- rutile-type palladium(II) fluoride [P42/mnm]: WC mean density of states in a window of roughly ±0.2 eV centred on EF 0.848 states/eV per atom
- Ti2CoGa(110) slab [P4/mmm], thickness t = 7.8 Å: HSE06 mean density of states in a window of roughly ±0.2 eV centred on EF 0.463 states/eV per atom
- Y4RuPt3(110) slab [P4/mmm], thickness t = 7.3 Å: r²SCAN+SOC (remark: doubtful) mean density of states in a window of roughly ±0.2 eV centred on EF 0.739 states/eV per atom
- ScNb2O6(010) slab [P21/c], thickness t = 4.8 Å: r2SCAN mean density of states in a window of roughly ±0.2 eV centred on EF 0.246 states/eV per atom
- Co4PtNi3(11-20) slab [R3m], thickness t = 6.3 Å: PBEsol mean density of states in a window of roughly ±0.2 eV centred on EF 1.263 states/eV per atom, spin polarization around the Fermi energy -67.17 %, largest local magnetic moment (spin contribution) 1.941 Bohr magnetons
- Ba5Sr2 [R-3m], (11-20) surface, 10.2 Å film: HSE06 mean density of states in a window of roughly ±0.2 eV centred on EF 0.988 states/eV per atom
- Hf2ZnC [P63/mmc], (10-10) surface, 8.4 Å film: r2SCAN mean density of states in a window of roughly ±0.2 eV centred on EF 0.636 states/eV per atom
- MnNiSe2(10-10) slab [P-3m1], thickness t = 6.3 Å: r2SCAN mean density of states in a window of roughly ±0.2 eV centred on EF 0.559 states/eV per atom, spin polarization around the Fermi energy 22.23 %, largest local magnetic moment (spin contribution) 4.378 Bohr magnetons
- Mg3RhPt2(10-10) slab [P-3m1], thickness t = 7.6 Å: optPBE-vdW mean density of states in a window of roughly ±0.2 eV centred on EF 0.468 states/eV per atom
- Mg3PtPd2Ga3 [P-62m], (10-10) surface, 18.0 Å film: PBEsol mean density of states in a window of roughly ±0.2 eV centred on EF 0.373 states/eV per atom
- V4Rh(010) slab [C2/m], thickness t = 6.2 Å: PBEsol mean density of states in a window of roughly ±0.2 eV centred on EF 1.224 states/eV per atom
- CaPdGe [P21/c], (010) surface, 11.4 Å film: LDA mean density of states in a window of roughly ±0.2 eV centred on EF 0.497 states/eV per atom
- Fe4Rh5Cu [P4/mmm]: HSE06 mean density of states in a window of roughly ±0.2 eV centred on EF 0.157 states/eV per atom, spin polarization around the Fermi energy -5.91 %, largest local magnetic moment (spin contribution) 3.721 Bohr magnetons
- L12 AuCu3(311) slab [Pm-3m], thickness t = 5.6 Å: LDA (remark: doubtful) mean density of states in a window of roughly ±0.2 eV centred on EF 0.373 states/eV per atom
- V8Ru(110) slab [I4/mmm], thickness t = 6.3 Å: MS-PBEl (remark: doubtful) mean density of states in a window of roughly ±0.2 eV centred on EF 1.320 states/eV per atom
- Ti4NbGa3(100) slab [I4/mmm], thickness t = 10.9 Å: r2SCAN mean density of states in a window of roughly ±0.2 eV centred on EF 0.779 states/eV per atom
- Zr2ZnN [Cmcm]: r2SCAN mean density of states in a window of roughly ±0.2 eV centred on EF 0.449 states/eV per atom
- LaPtGe3 [I4mm], (100) surface, 9.0 Å film: r²SCAN+SOC (remark: doubtful) mean density of states in a window of roughly ±0.2 eV centred on EF 0.289 states/eV per atom
- NbMo2SSe5 [Cm], freestanding sheet, 2 monolayers: HSE06+D3(BJ) mean density of states in a window of roughly ±0.2 eV centred on EF 0.270 states/eV per atom
- C40 titanium disilicide(0001) slab [P6222], thickness t = 8.7 Å: HSE03 mean density of states in a window of roughly ±0.2 eV centred on EF 0.369 states/eV per atom
- V3C(010) slab [Cmcm], thickness t = 12.6 Å: HISS mean density of states in a window of roughly ±0.2 eV centred on EF 0.408 states/eV per atom
- Zn2InSb2 [P-3m1], (11-20) surface, 6.5 Å film: HSE06 mean density of states in a window of roughly ±0.2 eV centred on EF 0.256 states/eV per atom
- Pd3Te4(10-11) slab [R-3m], thickness t = 10.5 Å: r2SCAN mean density of states in a window of roughly ±0.2 eV centred on EF 0.559 states/eV per atom
- ScRhPtZn(110) slab [F-43m], thickness t = 4.4 Å: PBEsol mean density of states in a window of roughly ±0.2 eV centred on EF 0.369 states/eV per atom
- Ca3Ni2Ga3 [C2/m], (010) surface, 4.1 Å film: r2SCAN (remark: doubtful) mean density of states in a window of roughly ±0.2 eV centred on EF 0.680 states/eV per atom
- Hf2CuGe(010) slab [P21/m], thickness t = 3.7 Å: r²SCAN+D3(BJ)-ATM mean density of states in a window of roughly ±0.2 eV centred on EF 1.131 states/eV per atom
- Pd4Ag5 [I4/mmm]: HSE06 mean density of states in a window of roughly ±0.2 eV centred on EF 0.222 states/eV per atom
- ScZrSnC [P63mc]: PBEsol mean density of states in a window of roughly ±0.2 eV centred on EF 0.265 states/eV per atom, Hill shear modulus 81.79 GPa, Young's modulus E in the Hill approximation 199.5 GPa, elastic stiffness constant C11 239.5 GPa, elastic stiffness constant C12 64.57 GPa, elastic stiffness constant C13 60.08 GPa
- ZrS, (100) film, about 9 Å thick: PBEsol mean density of states in a window of roughly ±0.2 eV centred on EF 0.655 states/eV per atom
- ordered TiS0.5Te1.5 [Pm]: rMS-RPBEl mean density of states in a window of roughly ±0.2 eV centred on EF 0.336 states/eV per atom
- CeSn [P63/mmc]: BEEF-vdW mean density of states in a window of roughly ±0.2 eV centred on EF 6.410 states/eV per atom, average Fermi velocity 0.304 10⁵ m/s
- Ca2Ag6Zn [P-3m1]: HSE12s (remark: doubtful) mean density of states in a window of roughly ±0.2 eV centred on EF 0.202 states/eV per atom